With DFT-r2SCAN, we obtain for tetragonal InAl$_2$P$_3$ (I$\bar{4}$m2) (ε$_{biax}$ = +1% in the (001) plane) a lattice constant a of 4.004 Å, a lattice constant c of 16.68 Å, a density of 3.249 g/cm³, a mean distance to the nearest neighbour of 2.412 Å, a shortest distance from Al to its first shell of neighbours of 2.385 Å and a longest distance from Al to its first shell of neighbours of 2.398 Å.